Calculated properties

r2SCAN meta-GGA run on Zr4P3O (Cmmm), +3.6% shear strain between [001] and [010] finished: calculated energy gap = 0.0 eV
SCAN run on RuIr (P-3m1) finished: calculated energy gap = 0.0 eV
B3LYP run on Cd4HgZnS6 (P3m1) finished: calculated energy gap = 2.0 eV
HSE06+D3(BJ) run on C10H22MgN4O16P4 (P-1), at 4 GPa finished: calculated energy gap = 5.6 eV
HSE06 hybrid DFT run on Sm2MnIr2 (C2/m) finished: calculated energy gap = 0.0 eV
DFT (PBEsol) run on RbInP (C2/m) finished: calculated energy gap = 0.6 eV
HSE06 hybrid DFT run on CdAsP (C2), at 1 GPa finished: calculated energy gap = 0.0 eV
DFT (PBEsol) run on PdCo2PtGe2 (P3m1) finished: calculated energy gap = 0.0 eV